## Ti5Ta2 (No. 139)
PBEsol results
lowest zone-centre optic mode frequency (negative when imaginary): 63.26 cm⁻¹

## Cu3Mg2Ca (No. 123)
PET-OMat-S (machine-learned potential) results
lowest zone-centre optic mode frequency (negative when imaginary): 87.20 cm⁻¹

## Fe4Cr (No. 139)
r2SCAN results
remark: doubtful
lowest zone-centre optic mode frequency (negative when imaginary): 148.3 cm⁻¹

## CrB-type YGe (No. 63)
vdW-DF3-opt1 results
lowest zone-centre optic mode frequency (negative when imaginary): 108.3 cm⁻¹

## CuAg (P-6m2), on the lattice of PdAg
r2SCAN results
lowest zone-centre optic mode frequency (negative when imaginary): 64.42 cm⁻¹
phonon resistivity ρ_ph perpendicular to c at T = 300 K: 6.816 micro-ohm cm
phonon-limited resistivity along the c axis at 300 K: 7.594 micro-ohm cm
λ_ep: 0.472
electron mean free path at 300 K: 11.90 nm

## AgNaSn2I6 (R3)
WC results
lowest zone-centre optic mode frequency (negative when imaginary): 23.58 cm⁻¹

## HfSc2Te4 (No. 65), (001)-plane biaxial strain: -1%
PBEsol results
lowest zone-centre optic mode frequency (negative when imaginary): 35.41 cm⁻¹

## Hf2SSe2Te (P3m1)
rVV10 results
lowest zone-centre optic mode frequency (negative when imaginary): 20.80 cm⁻¹

## Rh9Ta2Zr (No. 164), ε_[11-20] = -2%, uniaxial
r2SCAN results
lowest zone-centre optic mode frequency (negative when imaginary): 97.01 cm⁻¹

## ω-Nb (No. 191), ε_[1-100] = +3%, uniaxial
LDA results
lowest zone-centre optic mode frequency (negative when imaginary): -170.8 cm⁻¹

## HfAs2O6F2 (No. 164)
HSE06+D3 results
lowest zone-centre optic mode frequency (negative when imaginary): -41.19 cm⁻¹

## TiO (No. 189), (10-10)-plane biaxial strain: -1.6%
r2SCAN results
lowest zone-centre optic mode frequency (negative when imaginary): 259.3 cm⁻¹